formula	space group	system	theory	remark	result
NaLi5TePo2	Imm2	-	HSE06	-	computed energy band gap 2.8 eV
MgPb2I6	C2/m	-	v2-sregTM	-	hole conductivity effective mass (directional harmonic mean) 0.746 m_0
WMo3N4	Pmm2	-	r2SCAN	-	length of lattice vector a 2.858 Å; b 5.711 Å; unit-cell parameter c 4.959 Å; density 10.83 g/cm3; avg. NN distance r_NN 2.162 Å
SnGe3O8	P2/m	-	r2SCAN	-	formation energy -1.8 eV per atom
InGaAl2P2Sb2	P2	-	r2SCAN	-	V/N 26 Å3/atom
V8Ni3Pd	C2/m	-	SG4	-	V/N 12 Å3/atom
SrPbSeO6	P312	constrained to the SrPbTeO6 lattice	PBEsol	doubtful	direction-averaged optical dielectric constant 4.458; direction-averaged n(0) 2.111
Mg2SeTe	R-3m	-	TASK	-	computed lowest direct bandgap 3.394 eV